{"formula": "am-HfO2 with a surface OH concentration of 6.7 per nm²", "case": "C atom (bonded to H and 2 C) of intact adsorbed acetylacetone (enol), areal coverage of 0.84 per square nanometer", "xc": "PBEsol ΔSCF on r2SCAN+rVV10 geometries", "remark": "not checked against measurements; one small patch, and a learned potential made the glass", "chemical shift ΔE_b of the C 1s photoelectron line, taking C attached to H and 2 other C in gaseous acetylacetone as zero [eV]": -0.58}
{"formula": "bare α-Al2O3(0001)", "case": "C atom (in C4H12NSi; bonded to 2 H, N and C; one of 2 alike) of reacted SiH3(NEt2) (split into C4H12NSi (on Al and O) and H (on Al)), coverage 0.73 per nm²", "xc": "PBEsol ΔSCF on r2SCAN+rVV10 geometries", "remark": "not checked against measurements; other products may be lower", "core-level C 1s binding-energy shift (relative to C bonded to 2 H, N and C in gaseous SiH3(NEt2)) [eV]": -0.37}